First-principles data

r²SCAN+rVV10 gives PbTlRbO2 (P21/c) a formation energy per atom of -1.18 eV/atom.

r²SCANh predicts that Hf2InSbO8 (P2) has a formation energy per atom of -2.75 eV/atom.

r2SCAN gives WTaLiO6 (C2/m) a formation energy per atom of -2.64 eV/atom.

r2SCAN gives Sn3Ni3Nb2Mg (I-4m2) a formation energy per atom of -0.33 eV/atom.

r2SCAN gives BeLi4O3 (C2221) a formation energy per atom of -2.08 eV/atom.

r²SCAN+U predicts that MgFe2TiO6 (R3) has a formation energy per atom of -2.43 eV/atom.

r2SCAN predicts that EuCu2Al2 (I4/mmm) has a formation energy per atom of -0.32 eV/atom.

r²SCAN+rVV10 gives Mg4As2Te (R-3m) a formation energy per atom of -0.83 eV/atom.